compound; symmetry; functional; net magnetic moment μ [μ_B/atom]
magnesium tin oxide (MgSn2O3); Cmcm; r2SCAN+rVV10; 0.0
Li6WN4; P42/nmc; HSE06+D3; 0.0